- monoclinic Mg2InAl3O8 (magnesium indium aluminum oxide) [C2/m, No. 12], V_Al^{0} (4-fold site), 28-atom cell, from the pure elements: MS0 (remark: doubtful: it includes the strain energy of another functional's geometry) formation energy E_f 11.68 eV
- rhombohedral InGa5AlAs7 (indium gallium aluminum arsenide) [R3m, No. 160], V_As^{0} (site 4 of 7), 42-atom cell, from the pure elements: r2SCAN+D3(BJ)-ATM (remark: doubtful: it includes the strain energy of another functional's geometry) formation energy E_f 3.66 eV
- Co3GaAl3 [R-3m], neutral Al-on-Ga antisite, 28-atom cell, from the pure elements: DFT (PBEsol) formation energy E_f -0.32 eV
- monoclinic Pd3Au2Al intermetallic [C2/m, No. 12], V_Al^{0}, 36-atom cell, from the pure elements: BLYP (remark: doubtful: it includes the strain energy of another functional's geometry) formation energy E_f 2.31 eV
- monoclinic Ga2SSe2 [Cc, No. 9], V_Se^{0} (site 1 of 2), 30-atom cell, from the pure elements: OFR2 (remark: doubtful: it includes the strain energy of another functional's geometry) formation energy E_f 2.79 eV
- monoclinic In2GaAlP4 (indium gallium aluminum phosphide) [Pm, No. 6], V_In^{0} (site 2 of 4), 32-atom cell, from the pure elements: PBEsol+D3(BJ) (remark: doubtful: it includes the strain energy of another functional's geometry) formation energy E_f 4.25 eV
- trigonal InAl5N3P3 [P3m1, No. 156], N_i^{0}, 48-atom cell, from the pure elements: r2SCAN meta-GGA formation energy E_f -0.93 eV
- monoclinic TiMo6Co intermetallic [C2/m, No. 12], V_Mo^{0} (next to 3 Co, 10 Mo and 1 Ti), 24-atom cell, from the pure elements: HSE06 hybrid DFT (remark: doubtful: it includes the strain energy of another functional's geometry) formation energy E_f 3.19 eV
- monoclinic Hf4GaN2 (hafnium gallium nitride) [P2_1/m, No. 11], V_Ga^{0}, 28-atom cell, from the pure elements: DFT (PBEsol) (remark: doubtful: it relaxed to a cell whose proportions differ from the given one's by over 8%) formation energy E_f 1.97 eV
- hexagonal TaNi6Ga intermetallic [P-6m2, No. 187], O_i^{0}, 24-atom cell, from the pure elements: r2SCAN+rVV10 formation energy E_f -0.46 eV
- BaIr2B2 [I4/mmm], neutral Ba vacancy, 25-atom cell, from the pure elements: DFT (PBEsol) formation energy E_f 3.04 eV
- orthorhombic Mg3La4 intermetallic [Cmmm, No. 65], V_Mg^{0} (site 2 of 2), 28-atom cell, Mg-rich: r2SCAN meta-GGA formation energy E_f 0.96 eV